DFT results

[LDA] cubic CuMgNiZn (No. 216), at 10 GPa: calculated band gap = 0.00 eV
[r²SCAN] cubic Ge3N4 (No. 220): calculated band gap = 2.40 eV
[HSE06] orthorhombic CrIr6Mo2Zn3 (No. 65): calculated band gap = 0.00 eV
[PET-OMat-S (machine-learned potential)] NbAlN2 (I41/amd): elastic constant C44 = 96.52 GPa, Poisson's ratio (Hill average) = 0.290, longitudinal speed of sound in a polycrystal = 8.466 km/s, transverse speed of sound in a polycrystal = 4.604 km/s, elastic Debye temperature = 711.5 K
[PBEsol] trigonal Al4AsB2Sb5 (No. 156): energy of formation = 0.15 eV per atom
[HSE12s] Au2MgZnAs2 (P-4m2): density of states within about 0.2 eV of the Fermi level = 0.117 states/eV per atom
[HSE06] monoclinic Cl2CsI2KPd (No. 10): energy of formation = -1.39 eV per atom
[HSE06+D3(BJ)] hexagonal NbS2Se2Sn (No. 187), at 1 GPa: volume = 20.2 Å³ per atom